HSE06 on r²SCAN geometries predicts that a Ga atom (bonded to 4 O; 3.29 Å from the defect) at an O vacancy holding one H (charge -1; as H on metal; the missing O was bonded to 2 In and 1 Ga; nearest metals Ga at 1.7 Å, In at 2.3 Å, In at 2.4 Å, Ga at 3.1 Å and In at 3.2 Å) in amorphous indium-gallium oxide (1:1 In:Ga) (remark: such values missed their lab check; a learned potential made the glass; metals trap two of the electrons, and in HSE06 such forms are almost never as stable as charge +1) has a ⁷¹Ga quadrupolar coupling constant C_Q of 16.2 MHz.